DFT results

compound, space group, functional, result
Li2MnS2, Ibam, r²SCAN shifted to the HSE06 gap, onset of direct absorption at 1 per μm 3.92 eV; calculated onset above band gap 0.25 eV; onset of direct absorption at 10 per μm 3.93 eV; direct absorption at 589 nm 0.00 per μm; efficiency of an ideal solar cell 0.5 μm thick by direct absorption 0.1 %
PdAu₂Zn₇, P3m1, DFT-r2SCAN, mean Bader charge (Pd) -0.72 e; mean Bader charge (Au) -0.86 e; mean Bader charge (Zn) 0.35 e
BaAg₃F₆, Cmmm, r²SCAN shifted to the HSE06 gap, calculated onset above band gap 0.00 eV; onset of direct absorption at 10 per μm 1.46 eV; direct absorption at 589 nm 5.1 per μm; efficiency of an ideal solar cell 0.5 μm thick by direct absorption 31.3 %
Sc₄In, I4/m, DFT-r2SCAN, resistivity times mean free path along worst axis 26.7 ×10⁻¹⁶ Ω m²; spin polarisation of current 2 %